formula & system & theory & remark & result \\
\hline
slab model of the monoclinic HfO$_2$ (001) surface (P21/c, free-standing, 6 cation layers) & (2×1) surface supercell, unpassivated, 2 Dy_Hf + 1 V_O per 53 Å², dopants in the central layers & one-shot HSE06 on r2SCAN+rVV10 orbitals and geometries & not checked against measurements & E$_{sol}$(Dy) per Dy, bixbyite Dy$_2$O$_3$ absorbed, monoclinic HfO$_2$ expelled 0.786 eV per Dy \\
unsupported (101) nanosheet comprising 6 cationic layers of t-ZrO$_2$ (P42/nmc) & 2 Dy on Zr sites and 1 O vacancy per 45 Å² cell, dopants in the innermost layers, clean surfaces, indices of the 3.6 × 3.6 × 5.2 Å bulk cell & r2SCAN on r2SCAN+rVV10 geometries & not checked against measurements; the doped film is only metastable & E$_{sol}$(Dy) per Dy, bixbyite Dy$_2$O$_3$ absorbed, monoclinic ZrO$_2$ expelled -0.140 eV per Dy; magnitude of the doping-induced change in the vacuum-level step 0.04 eV \\